Simulation summary

| Compound | Case | Method | Remark | Isotropic ¹⁷⁷Hf hyperfine coupling a [MHz] | Axial ¹⁷⁷Hf hyperfine coupling b (A∥ = a + 2b) [MHz] |
|---|---|---|---|---|---|
| monoclinic HfO$_2$ | vacancy–strontium defect pair (VO–SrHf), charge +1, spin 1/2, on the O site with 3 Hf at a mean 2.08 Å, about C1 symmetry, nucleus: Hf with 7 O at 2.04 to 2.26 Å, 2.21 Å from the atom with the most spin | PBEsol on HSE06 geometries | this charge is never the stable one; the isotropic part lacks core polarization | -9.96 | 0.27 |